Calculated properties

* RhSi (space group Pnma, #62), Ar_i defect, lowest-energy site, relative to Ar gas: PBEsol on rescaled r2SCAN geometries (remark: not checked against measurements; the small cell strains the interstitial, raising its energy) solution energy E_sol excluding zero-point energy 9.03 eV, energy of dissolution (r2SCAN ZPVE included) 9.08 eV
* orthorhombic Ta3N5, Fe_i defect: r2SCAN with HSE06 band edges (remark: a lower state may be missing; less sure for a partly filled d or f shell) E(2+/+) - E_VBM 1.48 eV, E_CBM - E(2+/+) 0.79 eV, E(+/0) - E_VBM 2.07 eV, E_CBM - E(+/0) 0.20 eV
* polar Pca2_1 Hf0.5Zr0.5O2(001) slab between the N faces of two TiN(111) electrodes shorted together, 8 cation planes thick, ordered alloy, rock-salt TiN strained to fit the film, abrupt single-domain model, polarization counted from cubic fluorite, with 1/2 O added and 1/2 H added for each outermost cation at its top interface, polarized away from the top interface, planes counted from the interface that the polarization points away from: r2SCAN+rVV10 (remark: not checked against measurements; an electrode reconstructed) out-of-plane polar off-centering of cations relative to anions in cation plane 7 0.38 angstrom
* ordered Ga0.25Al0.75P (space group P-43m, #215), Ba_Al defect, chemically ordered alloy, growth conditions giving the lowest formation energy, Δμ(Ba) = -2.41 eV, Δμ(Al) = -1.19 eV with respect to elemental Ba and Al: r2SCAN with HSE06 band edges + a polaron self-interaction correction (remark: not converged with the cell's size; not checked against measurements) defect formation energy ΔH_D,q (q = 0, E_F = E_V) 4.03 eV, formation energy (E_F = E_g/2) 4.03 eV
* amorphous indium gallium oxide with an atomic In:Ga ratio of 1:1, O atom (bonded to 2 In and 1 Ga at 1.82 to 2.10 Å), undefected host, quenched structure no. 6: LAK on r2SCAN geometries (remark: such values missed their lab check; a learned potential made the glass) ¹⁷O QCC (C_Q) 4.50 MHz
* alpha-As2Te3 (space group C2/m), Pb on As's site, on the 4i site with 3 Te neighbours at a mean 2.67 Å: HSE06 (remark: not converged with the cell's size; spin-orbit coupling matters here, and is left out; a charge may not be stable; this method missed its lab check) E(+/-) - E_VBM 0.06 eV, E_CBM - E(+/-) 0.67 eV
* Ni atom inserted into amorphous SnO2, charge state q = +2, electron chemical potential at midgap, average over the cells' most stable sites: r2SCAN+rVV10 on r2SCAN geometries (remark: not checked against measurements; a learned potential made the glass; charge or spin leaves the guest in some cells) solution energy referenced to bulk Ni -3.18 eV, insertion energy relative to an isolated Ni atom -8.03 eV
* indiffusion of atomic fluorine at the silicon/titanium-terminated TiSi(210) surface, axes b < c < a, 1.0 F atoms/nm², from its most stable site up to 2.15 Å deep to that 2.15 to 4.3 Å deep: rev-vdW-DF2 + harmonic transition-state theory (remark: not checked against measurements; a host atom moved far off its site; the saddle leads to a state with a displaced host atom) decimal logarithm of the rate constant k in reciprocal seconds at 200 °C 0.7, decimal logarithm of the rate constant k in reciprocal seconds at 300 °C 2.8, decimal logarithm of the rate constant k in reciprocal seconds at 400 °C 4.2
* amorphous InGaZnO4, reaction Ga-O + CH3OH → Ga-OCH3 + H-O of one molecule with one Ga-O bond, at one 1.86 Å bond picked as typical, with the attacked Ga bonded to 5 O, and the leaving O to 2 Ga, 1 In and 1 Zn at angles of 91°, 100° and 158° to the bond: transition-state theory on r2SCAN+rVV10 (remark: not checked against measurements; a learned potential made the glass; other bonds change too; may be several orders of magnitude too high; the search is unsure in glasses with a metal; the attacked bond doesn't fully break; no tunnelling or back reaction) log10 rate coefficient (s⁻¹, molecule already at the bond, 25 °C) 0.8
* Si0.5Ge0.5(001)/SiO2 interface with Si0.5Ge0.5 pseudomorphically strained to Si, Si dangling bond (backed by two Si and one Ge, a centre of the Pb family) near the interface, 0.9 Å into the Si0.5Ge0.5 from interface 1, total charge 0, reaction: Si• + HCl → Si-Cl + H: r2SCAN (remark: one path at one site in one model; a route with other bond changes is lower; the released atom ends up bonded, not free; the products have a lower arrangement; not checked against measurements) barrier height for the reverse reaction 1.00 eV
* H2O impurity (one molecule, intact or as two OH) in amorphous 1:4:1 In-Ga-Zn oxide: HSE06 (relaxed in HSE06) (remark: a learned potential made the glass; not checked against measurements, and a related check on crystals missed) std. dev. over void-side sites of the hydroxyl-pair minus whole-molecule energy 0.35 eV
* α-Al2O3 (space group R-3c), Ga on Al's site next to a vacancy of O, charge -2, atom: Al with 5 O at 1.87 to 2.11 Å and 1 Ga at 2.33 Å, 2.3 Å from the defect: HSE06 ΔSCF on r2SCAN geometries (remark: such values missed their lab check, which had only other elements) Al 2p binding energy shift with respect to the pristine bulk -2.59 eV
* the aqueous cleavage of the Hf-O bond of HfF3-OHf(OH)3 (a cluster model of HfO2) by F⁻, 3 further explicit waters, etchant at 1 mol/L, a path on which the metal first binds the new group: r2SCAN-D4/SMD//B3LYP-D4 (remark: this method missed its lab check; the change with temperature is unreliable; the metal has fewer neighbors than in many solids, so may react far more easily than its film; the metal may hold too few waters; ωB97M-V's barriers on metals are below measured ones; forms with a further bridge, which can be much lower, were left out) decadic logarithm of the Eyring–Polanyi rate per bond in s⁻¹ at 80 °C with etchant at 1 mol dm⁻³ 2.9
* the reaction (CH3)2NNH2* → CH3N(CH2)NH2* + H* on Ru(0001) precovered with 2.9 CH2CHCH2 per nm², 1.02 nm² cell: harmonic transition-state theory on RPBE//rev-vdW-DF2 (remark: may be too fast, as any rise to the separated fragments isn't counted; the reactant is unbound in this method, so this means little) log10 of the forward rate coefficient in s⁻¹ at 200 °C 3.6, log10 of the forward rate coefficient in s⁻¹ at 300 °C 5.2, log10 of the forward rate coefficient in s⁻¹ at 400 °C 6.3
* 4H-SiC (space group P63mc), Be on Si's site next to P on C's site, in its lowest form at each charge: HSE06 (remark: not checked against measurements) defect level E(0/-1) − E_v, hydrostatic strain with ΔV/V₀ = -1.5% 0.796 eV, defect level E(0/-1) − E_v, hydrostatic strain with ΔV/V₀ = +1.5% 0.735 eV, defect level E(0/-1) − E_v, (001) biaxial strain of -2% 0.849 eV, CTL (0/-1) from the valence band edge at -1% strain, [100] uniaxial loading, most favourable orientation 0.781 eV, CTL (0/-1) from the valence band edge at +1% strain, [100] uniaxial loading, most favourable orientation 0.747 eV
* bimolecular gas-phase abstraction step CH3 + SiCl(CH3)3 → CH4 + SiCl(CH2)(CH3)2: PBE0-D3(BJ)//ωB97X-D3(BJ) (remark: the same calculation in ωB97M-V missed its lab check on activation energies) doublet TS enthalpy relative to isolated reactants (T = 298 K) 36.1 kJ mol⁻¹
* Si on Ga's site with added H near the interface of Al2SiO5 on GaN(0001), 3.5 Å deep in GaN, interface 1, Ga-face (0001) GaN/Al2SiO5: HSE06 (remark: one site in one model; the passivant doesn't stay bonded at the defect; this method missed its lab check) +2/0 CTL relative to the GaN VBM 2.42 eV
* amorphous gallium zinc oxide with an atomic Ga:Zn ratio of 1:1, O atom (bonded to 1 Ga and 2 Zn; 3.05 Å from the defect) at an O vacancy with one H 4.0 Å away (charge -1; as H on metal; the missing O was bonded to 2 Ga and 2 Zn; the metals nearest to the vacant site are Ga at 1.3 Å, Zn at 1.8 Å, Zn at 2.1 Å, Zn at 3.2 Å and Zn at 3.4 Å): HSE06 on r2SCAN geometries (remark: such values missed their lab check; a learned potential made the glass; metals trap two of the electrons) ¹⁷O QCC (C_Q) 4.88 MHz
* Pd atom inserted into amorphous W50Si20N30, geometry-optimized from the largest cavities, site average: r2SCAN (remark: a learned potential made the glass) QTAIM charge of Pd at the equilibrium position -0.68 e, Bader atomic volume of Pd in the relaxed resting position 16.9 Å3, local magnetic moment of Pd in the relaxed position 0 μB, distance from Pd to its nearest neighbor at rest 2.35 angstrom
* surface step AlH(CH3)2Cl* + NiCl* → AlH(CH3)Cl* + Ni(CH3)Cl* on the aluminum-terminated (10-11) face of Ni2Al3: r2SCAN+rVV10//rev-vdW-DF2 (remark: the same calculation in rev-vdW-DF2 missed its lab check) E_a relative to separately adsorbed reactants 0.71 eV
* α-cristobalite SiO2(101) with a single-silanol density of 4.9 nm⁻², reaction O-Ti(C5H5)(NMe2)2* + NH3 → O-Ti(C5H5)(NH2)(NMe2)* + HNMe2 (co-reactant's ligand exchange; following O-H* + TiCp(NMe2)3 → O-Ti(C5H5)(NMe2)2* + HNMe2; the grafted Ti is bonded to one O of the surface), calculated in a cell of 1.63 square nanometers: transition-state theory on r2SCAN+rVV10 (remark: this method missed its lab check on barriers; a higher saddle may lie on the way) base-10 logarithm of the forward reaction rate constant (s⁻¹) from the adsorbed complex at 300 °C 3.8, base-10 logarithm of the forward reaction rate constant (s⁻¹) from the adsorbed complex at 400 °C 4.9
* bare Cu(110), ordered monolayer of the carboxylic acid C19H38O2 (R-COOH → RCOO* + ½ H2, R = octadecyl), 3.72 molecules per nm², 1 per cell: BEEF-vdW on rev-vdW-DF2 geometries (remark: this kind of calculation missed its lab check; such changes were mostly too negative; a thicker slab binds a little more weakly) work function shift ΔΦ on coating -0.14 eV
* h-BN (space group P63/mmc, #194), C_B–H_i center, at the measured lattice, charge +1, spin 1/2, about C3v symmetry, nucleus: C with 1 H at 1.20 Å and 3 N at 1.43 Å, part of the defect, 1.2 Å from the atom with the most spin: HSE06 (remark: this charge is never the stable one) ¹³C Fermi contact term a -4.93 MHz, ¹³C anisotropic hyperfine parameter b (A∥ = a + 2b) 15.1 MHz, atomic spin population (Voronoi partitioning) 0.047 electrons, spin-up minus spin-down s occupation in the atom's PAW sphere 0.001 electrons, p-orbital spin population in the atom's PAW sphere 0.056 electrons
* Si (space group Fd-3m), interstitial Cu at the Frank partial of vacancy type, Burgers vector 1/3⟨111⟩, line along ⟨110⟩, fault plane (111), core structure: 5/7 ring, with every atom fourfold, one defect per 15.4 Å of line: HSE06 on r2SCAN geometries (remark: the same calculation in r2SCAN missed its lab check) defect–dislocation interaction energy at defect charge q = +1, with attraction counted as positive 0.41 eV, defect–dislocation interaction energy at defect charge q = 0, with attraction counted as positive 0.81 eV, defect–dislocation interaction energy at defect charge q = -1, with attraction counted as positive 1.18 eV
* surface reaction N2H4(ads) → 2 NH2(ads) on Rh(211) with 1.7 EtCp per nm² coadsorbed, 1.78 nm² of surface per periodic cell: r2SCAN+rVV10//rev-vdW-DF2 (remark: the same calculation in rev-vdW-DF2 missed its lab check on clean surfaces' barriers; the slab's lower magnetic state isn't used; the clean surface's cell may differ in width) ΔE_a,app (covered − clean), with gas-phase reference states 0.27 eV
* gaseous Pd(PMe3), name: (trimethylphosphine)palladium: binary-encounter-Bethe (BEB) theory on G0W0 levels//ωB97X-D3(BJ) (remark: not checked against measurements) maximum total EI cross section 23.3 Å², electron energy at which the ionization cross section peaks 68 eV
* Al(N(CH3)2)(hfac) adsorbed on Al/Cu-terminated θ-CuAl2(101), hfac: hexafluoroacetylacetonate: optB88-vdW//rev-vdW-DF2 (remark: the same calculation in rev-vdW-DF2 missed its lab check) ΔE_form vs. solid Al and gaseous CH4, NH3, H2O, HF, H2 6.61 eV
* polar orthorhombic (Pca21) ZrO2 with La on 6.25% of the cation sites and Mo on 3.12% of the cation sites, zero pressure, single Zr29La2MoO64 SQS realization, lowest switching path found with all atoms free to move independently, 32 f.u.: HSE06 on r2SCAN+rVV10 geometries (remark: not checked against measurements) polarisation switching barrier 6.7 meV per formula unit
* CH2OH adsorbed on Br-precovered Mo(321) with 6.3 Br atoms per nm², 1.11 nm² of surface per periodic cell: RPBE//rev-vdW-DF2 (remark: the same calculation in rev-vdW-DF2 missed its lab check on clean surfaces; the layer rearranges into a higher form than its reference, and a lower one may exist) E_f [CH4(g)/H2O(g)/H2(g) reference] 2.16 eV, ΔΔE_ads vs. clean surface (positive = weaker binding) 1.18 eV
* wurtzite ZnO (space group P63mc, #186), Se_O defect, total spin moment of 1 μB in the +1 charge state and 0 μB in the 0 charge state: HISS (remark: such values missed their lab check) photoluminescence linewidth at 0 K for recombination of a conduction-band electron with the defect in charge state +1 0.41 eV
* zinc-blende GaP (space group F-43m), O on P's site next to interstitial H, charge +1, spin 1/2, about Cs symmetry, nucleus: P with 4 Ga at 2.33 to 2.36 Å, 2.33 Å from the atom with the most spin, mean of 2 alike: DD-PBE0 on HSE06 geometries (remark: this charge is never the stable one; the isotropic part lacks core polarization) ³¹P isotropic hyperfine interaction a_iso 39.0 MHz, b(³¹P) (A∥ = a + 2b) 15.5 MHz
* a-InGaZnO (In:Ga:Zn = 1:2:1), Ga atom (bonded to 4 O at 1.84 to 1.87 Å) (the higher in coupling of 2 such), undefected host, quenched structure no. 7: LAK on r2SCAN geometries (remark: such values missed their lab check; a learned potential made the glass) ⁷¹Ga NMR quadrupolar coupling parameter C_Q 11.2 MHz